TiF<sub>2</sub>Cl<sub>2</sub> (#65), under biaxial strain of +0.5% in the (010) plane | DFT-LDA (remark: doubtful) | electron effective mass 1.34 m₀
SrCeO3 (P3m1), -4.5% biaxial strain in the (0001) plane | PBE+U | atomic volume 15.0 Å³/atom